Calculations on a surface Ti atom (bonded to 5 N, and to F of the adsorbate; 0.1 Å below the adsorbate-free surface's top heavy atom; one of 4 alike) beside intact adsorbed HfF4 on bare TiN(100) surface (θ = 0.86 nm⁻²) with r2SCAN on r2SCAN+rVV10 geometries yield a ground-state partial charge on Ti from Bader analysis of 1.84 e and a Bader charge on Ti in the core-hole state, including the charge of the hole of 1.47 e.